compound	symmetry	system	method	remark	vertical emission energy for recombination of a conduction band electron with the defect in charge state +3 [eV]	vertical electron photoionization energy of the defect in charge state +2 [eV]
monoclinic hafnia	P21/c	O-site N next to O-site N, on the O site with 3 Hf neighbours at a mean 2.08 Å and the O site with 3 Hf neighbours at a mean 2.08 Å, net spin 1 μB at charge +3 and 2 μB at charge +2, in a metastable form at charge +2	HISS	it has rearranged away from the named sites; such values missed their lab check	2.19	5.37